First-principles data

We ran r2SCAN meta-GGA on tetragonal K2LiScI2Br4 (I4/m) and found that its lattice constant a is 7.352 Å, its lattice constant c is 11.90 Å, its density is 3.632 g/cm³, its mean distance to the nearest neighbour is 2.886 Å, its shortest distance from Li to its first shell of neighbours is 2.736 Å and its longest distance from Li to its first shell of neighbours is 3.025 Å.
We ran r2SCAN meta-GGA on orthorhombic W-Mo compound W2Mo (Cmmm) and found that its lattice constant a is 4.469 Å, its lattice constant b is 13.41 Å, its lattice constant c is 3.165 Å, its density is 16.23 g/cm³ and its mean distance to the nearest neighbour is 2.737 Å.
We ran r2SCAN meta-GGA on rhombohedral Mg-Rh-Ni compound Mg4Rh3Ni (R-3m) and found that its lattice constant a is 4.343 Å, its lattice constant c is 21.28 Å, its density is 6.660 g/cm³ and its mean distance to the nearest neighbour is 2.637 Å.
When orthorhombic Sr-Ir-Ni compound Sr2IrNi2 (Immm) is calculated with r2SCAN meta-GGA, the lattice constant a is 4.306 Å, the lattice constant b is 5.162 Å, the lattice constant c is 9.376 Å, the density is 7.726 g/cm³ and the mean distance to the nearest neighbour is 2.699 Å.
When monoclinic Si5C (Cm) is calculated with r2SCAN meta-GGA, the lattice constant a is 6.233 Å, the lattice constant b is 3.597 Å, the lattice constant c is 8.976 Å, the density is 2.515 g/cm³, the mean distance to the nearest neighbour is 2.130 Å and the mean distance from C to its 4 nearest neighbours is 2.092 Å.
We ran r2SCAN meta-GGA on cubic Ti2C and found that its lattice constant a is 8.621 Å, its density is 4.468 g/cm³ and its mean distance to the nearest neighbour is 2.102 Å. In the lab, it shows a = 8.6 Å (ordered carbon vacancies, 33 at.% C).
We ran r2SCAN meta-GGA on tetragonal Ba-Sr-Ca-Ag compound Ba2SrCaAg (P4/mmm) and found that its lattice constant a is 6.530 Å, its lattice constant c is 6.065 Å, its density is 3.276 g/cm³ and its mean distance to the nearest neighbour is 3.410 Å.
We ran r2SCAN meta-GGA on rhombohedral scandium indium selenide ScInSe2 (R-3m) and found that its lattice constant a is 3.924 Å, its lattice constant c is 22.95 Å, its density is 5.172 g/cm³, its mean distance to the nearest neighbour is 2.854 Å and its mean distance from Sc to its 6 nearest neighbours is 2.728 Å.
We ran r2SCAN meta-GGA on tetragonal Rh-Ni-Zn compound Rh2NiZn4 (I4/mmm) and found that its lattice constant a is 5.738 Å, its lattice constant c is 6.010 Å, its density is 8.828 g/cm³ and its mean distance to the nearest neighbour is 2.525 Å.
We ran r2SCAN meta-GGA on La6Sb3Se2S (C2/m) (+3% uniaxial strain along [010]) and found that its lattice constant a is 14.09 Å, its lattice constant b is 6.519 Å, its lattice constant c is 8.909 Å, its density is 5.937 g/cm³, its mean distance to the nearest neighbour is 3.125 Å and its shortest distance from La to its first shell of neighbours is 3.082 Å.
We ran r2SCAN+D3(BJ) on P2Se (P21/m) and found that its lattice constant a is 5.254 Å, its lattice constant b is 3.380 Å, its lattice constant c is 7.438 Å, its density is 3.715 g/cm³, its mean distance to the nearest neighbour is 2.265 Å and its β of the conventional cell is 107.5 °.
When rhombohedral In5NP4 (R3m) (-3% uniaxial deformation along [0001]) is calculated with r2SCAN meta-GGA, the lattice constant a is 4.088 Å, the lattice constant c is 48.27 Å, the density is 5.077 g/cm³, the mean distance to the nearest neighbour is 2.427 Å, the shortest distance from In to its first shell of neighbours is 2.152 Å and the longest distance from In to its first shell of neighbours is 2.518 Å.
When PtNiCuAl3 (P3m1) (+1.2% uniaxial strain along [1-100]) is calculated with r2SCAN meta-GGA, the lattice constant a is 4.217 Å, the lattice constant c is 5.149 Å, the density is 8.426 g/cm³, the mean distance to the nearest neighbour is 2.515 Å, the shortest distance from Pt to its first shell of neighbours is 2.553 Å and the longest distance from Pt to its first shell of neighbours is 2.599 Å.
We ran r2SCAN meta-GGA on trigonal gallium aluminum arsenide GaAlAs2 (P3m1) (+1.5% isotropic strain within the (0001) plane) and found that its lattice constant a is 4.060 Å, its lattice constant c is 6.552 Å, its density is 4.378 g/cm³, its mean distance to the nearest neighbour is 2.470 Å, its shortest distance from Al to its first shell of neighbours is 2.472 Å and its longest distance from Al to its first shell of neighbours is 2.474 Å.
When orthorhombic W-Ag compound W5Ag (Cmmm) (-1% isotropic strain within the (001) plane) is calculated with r2SCAN meta-GGA, the lattice constant a is 4.507 Å, the lattice constant b is 9.236 Å, the lattice constant c is 4.612 Å, the density is 17.77 g/cm³, the mean distance to the nearest neighbour is 2.700 Å and the shortest distance from W to its first shell of neighbours is 2.648 Å.
We ran r2SCAN meta-GGA on Al2TeSe4 (I4/m) (+2% biaxial strain in the (001) plane) and found that its lattice constant a is 7.842 Å, its lattice constant c is 6.329 Å, its density is 4.245 g/cm³, its mean distance to the nearest neighbour is 2.474 Å, its shortest distance from Te to its first shell of neighbours is 2.847 Å and its longest distance from Te to its first shell of neighbours is 2.847 Å.
When tetragonal La-Ag-Al compound LaAg2Al2 (I4/mmm) (pressure: 3 GPa) is calculated with r2SCAN meta-GGA, the lattice constant a is 4.476 Å, the lattice constant c is 10.37 Å, the density is 6.531 g/cm³, the mean distance to the nearest neighbour is 2.735 Å, the shortest distance from Al to its first shell of neighbours is 2.532 Å and the longest distance from Al to its first shell of neighbours is 2.602 Å.
When rhombohedral hafnium tin sulfide HfSn2S6 (R-3) (pressure: 1 GPa) is calculated with r2SCAN+D3(BJ), the lattice constant a is 6.317 Å, the lattice constant c is 17.46 Å, the density is 5.021 g/cm³, the mean distance to the nearest neighbour is 2.559 Å, the shortest distance from S to its first shell of neighbours is 2.559 Å and the longest distance from S to its first shell of neighbours is 2.563 Å.
When monoclinic Ba2Ag2S2Se (C2/m) (+1.5% isotropic strain within the (001) plane) is calculated with HSE06 hybrid DFT, the lattice constant a is 15.30 Å, the lattice constant b is 4.522 Å, the lattice constant c is 6.263 Å, the density is 5.059 g/cm³, the mean distance to the nearest neighbour is 2.745 Å and the shortest distance from Ba to its first shell of neighbours is 3.118 Å.
When trigonal scandium indium gallium nitride Sc3In2GaN6 (P3m1) is calculated with r2SCAN meta-GGA, the lattice constant a is 3.493 Å, the lattice constant c is 16.19 Å, the density is 5.031 g/cm³, the mean distance to the nearest neighbour is 2.073 Å, the shortest distance from In to its first shell of neighbours is 2.137 Å and the longest distance from In to its first shell of neighbours is 2.189 Å.
When K2Ag2ThS4 (C2/m) (+0.8% uniaxial strain along [100]) is calculated with HSE06 hybrid DFT, the lattice constant a is 15.27 Å, the lattice constant b is 4.178 Å, the lattice constant c is 7.747 Å, the density is 4.714 g/cm³, the mean distance to the nearest neighbour is 2.755 Å and the shortest distance from Ag to its first shell of neighbours is 2.551 Å.
When monoclinic Cu2HgSnSe3Te (Cm) is calculated with r2SCAN meta-GGA, the lattice constant a is 8.440 Å, the lattice constant b is 8.427 Å, the lattice constant c is 7.185 Å, the density is 6.468 g/cm³, the mean distance to the nearest neighbour is 2.496 Å and the β of the conventional cell is 125.4 °.
When tetragonal silver copper gallium sulfide AgCu2GaS4 (I-42m) is calculated with r2SCAN meta-GGA, the lattice constant a is 5.442 Å, the lattice constant c is 10.39 Å, the density is 4.670 g/cm³ and the mean distance to the nearest neighbour is 2.298 Å.
We ran r2SCAN meta-GGA on tetragonal hafnium niobium nitride HfNb2N (P4/nmm) and found that its lattice constant a is 3.276 Å, its lattice constant c is 11.24 Å, its density is 10.41 g/cm³, its mean distance to the nearest neighbour is 2.329 Å, its shortest distance from N to its first shell of neighbours is 2.171 Å and its longest distance from N to its first shell of neighbours is 2.318 Å.